Computed values

Within r²SCAN+rVV10, BO4V in No. 82 is found to have a volumetric mass density of 2.62 g/cm3, a formation energy ΔEcp relative to the most competing phases of 39 meV atom⁻¹ and a cohesion energy of 6.27 eV/atom.

Within r²SCAN+U, CrFeMgO4 in No. 91 is found to have a volumetric mass density of 4.51 g/cm3 and a formation energy ΔEcp relative to the most competing phases of -2 meV atom⁻¹.

Within r²SCAN, RaAl4O7 in Pnma is found to have a volumetric mass density of 4.49 g/cm3, a formation energy ΔEcp relative to the most competing phases of 19 meV atom⁻¹ and a cohesion energy of 6.26 eV/atom.

As2PdPtSr in No. 14 was studied in r²SCAN+rVV10, where its volumetric mass density equals 9.07 g/cm3, its formation energy ΔEcp relative to the most competing phases equals 77 meV atom⁻¹, its cohesion energy equals 4.55 eV/atom and its DOS(EF) equals 0.46 per eV per atom.